First-principles data

Task: estimate the r²SCAN result for BaLa5In2 in P4/mmm, No. 123.
Answer: bulk modulus B 31 GPa

Q: What does r²SCAN give for the (001) face of Sr3GeN2 in P4/mbm, No. 127?
A: The surface energy is 0.71 J/m^2.